DFT results

r2SCAN+rVV10//rev-vdW-DF2 run on NH/Mo(111) (remark: the same calculation in rev-vdW-DF2 missed its lab check) finished: formation energy with NH3(g) and H2(g) as reference states = -0.93 eV
r2SCAN+rVV10//rev-vdW-DF2 run on CH2C(C)C(C)CHCHC/Ru(0001) (remark: the same calculation in rev-vdW-DF2 missed its lab check) finished: formation energy with CH4(g) and H2(g) as reference states = 8.40 eV